DFT results

Compound & Space group & Method & Remark & Result \\
\hline
K$_2$MnPt$_9$Si$_5$ & C2 & PBEsol & - & maximum local magnetic moment 3.89 Bohr magnetons; magnetic polarization J 0.00 T; unsigned degree of spin polarisation at E$_F$ 0.00 %; energy gain of the FM state over the most stable alternative spin configuration -24 meV per magnetic atom \\
BaNiAs$_2$O$_7$ & P-1 & r2SCAN+U & - & maximum local magnetic moment 1.71 Bohr magnetons; magnetic polarization J 0.00 T; energy gain of the FM state over the most stable alternative spin configuration -3 meV per magnetic atom \\
BeCo$_{35}$O$_{36}$ & Pm & r2SCAN+U & - & maximum local magnetic moment 2.46 Bohr magnetons; magnetic polarization J 0.00 T; energy gain of the FM state over the most stable alternative spin configuration -56 meV per magnetic atom \\
LaGe$_{30}$MoTe$_{32}$ & R3m & r2SCAN+rVV10 & - & maximum local magnetic moment 2.83 Bohr magnetons; magnetic polarization J 0.03 T; unsigned degree of spin polarisation at E$_F$ 29 %; energy gain of the FM state over the most stable alternative spin configuration 39 meV per magnetic atom \\
Pd$_3$Pt$_5$Au$_4$ & Pmmm & r2SCAN & the magnetic order is undecided & maximum local magnetic moment 0.21 Bohr magnetons; magnetic polarization J 0.07 T; unsigned degree of spin polarisation at E$_F$ 9 %; energy gain of the FM state over the most stable alternative spin configuration 0.0 meV per magnetic atom \\
Ca$_7$CuZn$_8$O$_{16}$ & P1 & r2SCANh & the magnetic order is undecided & maximum local magnetic moment 0.70 Bohr magnetons; magnetic polarization J 0.03 T; energy gain of the FM state over the most stable alternative spin configuration -0.1 meV per magnetic atom \\
Al$_8$V$_7$SiO$_{28}$ & P1 & HSE06 & the magnetic order is undecided & maximum local magnetic moment 0.72 Bohr magnetons; magnetic polarization J 0.16 T; energy gain of the FM state over the most stable alternative spin configuration 0.0 meV per magnetic atom \\
Zn$_2$NiFe$_3$O$_8$ & C2/m & r2SCAN+U & - & maximum local magnetic moment 4.00 Bohr magnetons; magnetic polarization J 0.00 T; energy gain of the FM state over the most stable alternative spin configuration -7 meV per magnetic atom \\
Gd$_{12}$Al$_{17}$Si$_3$O$_{45}$N$_3$ & P1 & r2SCAN & the magnetic order is undecided & maximum local magnetic moment 6.87 Bohr magnetons; magnetic polarization J 0.00 T; energy gain of the FM state over the most stable alternative spin configuration -1 meV per magnetic atom \\
Ti$_4$Co$_7$Si$_4$ & P-4m2 & r2SCAN & the magnetic order is undecided & maximum local magnetic moment 1.20 Bohr magnetons; magnetic polarization J 0.33 T; unsigned degree of spin polarisation at E$_F$ 73 %; energy gain of the FM state over the most stable alternative spin configuration 1 meV per magnetic atom \\
Cs$_9$K$_3$Mn$_2$W$_4$O$_{24}$ & P-3m1 & r2SCAN+U & the magnetic order is undecided & maximum local magnetic moment 0.81 Bohr magnetons; magnetic polarization J 0.03 T; energy gain of the FM state over the most stable alternative spin configuration 0.0 meV per magnetic atom \\
Co$_4$PtB$_3$ & I4/mcm & r2SCAN & - & maximum local magnetic moment 1.43 Bohr magnetons; magnetic polarization J 0.00 T; unsigned degree of spin polarisation at E$_F$ 0.00 %; energy gain of the FM state over the most stable alternative spin configuration -22.5 meV per magnetic atom \\
Fe$_4$Pd$_4$B & I4/mmm & r2SCAN & - & maximum local magnetic moment 3.39 Bohr magnetons; magnetic polarization J 1.25 T; unsigned degree of spin polarisation at E$_F$ 61 %; energy gain of the FM state over the most stable alternative spin configuration 37 meV per magnetic atom \\
GdAuO$_3$ & Pbcm & r2SCAN & - & maximum local magnetic moment 6.87 Bohr magnetons; magnetic polarization J 0.00 T; energy gain of the FM state over the most stable alternative spin configuration -1 meV per magnetic atom \\
Tl$_7$RuP$_8$O$_{16}$F$_{16}$ & C2/m & r2SCAN+rVV10 & - & maximum local magnetic moment 0.68 Bohr magnetons; magnetic polarization J 0.02 T \\
Cu13Ta6Nb6O36 & C2/m & r2SCAN & the magnetic order is undecided & maximum local magnetic moment 0.07 Bohr magnetons; magnetic polarization J 0.01 T; unsigned degree of spin polarisation at E$_F$ 87 % \\